When orthorhombic FePd3B2 in Fmm2 (constrained to the FeNi3B2 lattice) is calculated with DFT-LDA, the net moment is 0.19 μB/atom. We ran HSE06@PBE on trigonal HgBe3S4 in P3m1 and found that its calculated band gap is 1.98 eV. We ran DFT-LDA on Cd4SSe2Te in Pmm2 (remark: doubtful: it includes the strain energy of another functional's geometry) and found that its energy of formation is -0.38 eV/atom. We ran GGA-PBEsol on tetragonal LiLaW2O8 in I-4 and found that its volume is 13.2 Å³/atom. We ran GGA-PBE on monoclinic BaSrTi2O6 in Cm and found that its lattice constant a is 5.680 Å, its lattice constant b is 5.659 Å, its lattice constant c is 8.034 Å, its density is 5.358 g/cm³, its mean distance to the nearest neighbour is 2.050 Å and its β of the conventional cell is 90.35 °. When tetragonal BaSrHfTiO6 in P4/nmm ((001) in-plane biaxial strain of -0.75%) is calculated with HSE06 hybrid DFT, the calculated band gap is 3.34 eV. When trigonal CaCd2As2 in P-3m1 is calculated with GGA-PBE, the lowest optical phonon at the zone centre (negative if imaginary) is 63.58 cm⁻¹. When monoclinic HfWTi2Si4 in Pm (-0.8% [100] uniaxial strain) is calculated with GGA-PBEsol, the lattice constant a is 4.958 Å, the lattice constant b is 3.717 Å, the lattice constant c is 6.458 Å, the density is 7.958 g/cm³, the mean distance to the nearest neighbour is 2.481 Å and the shortest distance from Si to its first shell of neighbours is 2.397 Å. When wurtzite CdSe in P63mc is calculated with RPBE, the elastic constant C33 is 68.04 GPa and the elastic constant C44 is 12.83 GPa. In experiments on it, the C33 is 83.6 GPa (hexagonal) and the C44 is 13.17 GPa (hexagonal, single crystal, constant electric field). When monoclinic Mg6As2BiSb in C2 is calculated with GGA-PBE, the energy relative to the Fmm2 order is -14.78 meV/atom. When cubic Cu3TaTe4 in P-43m is calculated with GGA-PBEsol, the calculated band gap is 1.09 eV. When Ba3Ca in P63/mmc is calculated with GGA-PBE, the density of states within about 0.2 eV of the Fermi level is 1.759 states/eV per atom. We ran r2SCAN meta-GGA on PdAu2In3 in Cmmm (-1% biaxial strain in the (100) plane) (remark: doubtful) and found that its density of states within about 0.4 eV of the Fermi level is 0.351 states/eV per atom and its energy relative to the unstrained cell is 1.397 meV/atom. We ran r2SCAN meta-GGA on TaTi2N3 in Cm and found that its volume is 10.1 Å³/atom. When orthorhombic Mg6CuSn in Amm2 ((001) in-plane biaxial strain of +2%) is calculated with CHGNet 0.3.0 (machine-learned potential), the energy relative to the unstrained cell is 1.732 meV/atom and the mean in-plane stress, positive in tension is 0.684 GPa. We ran DFT-LDA on monoclinic BiVSe4 in Cm (pressure: 1 GPa) and found that its volume is 22.2 Å³/atom.